DFT results

- Y4HfN5 (R-3m), ion: N, by: vacancy, directions: 1: a learned potential (on structures that it relaxed and DFT didn't) migration barrier for N by vacancies along the easiest path, by a learned potential 3.46 eV
- BeGe20Si10N40 (Pm): r2SCAN meta-GGA electronic permittivity by r2SCAN 4.65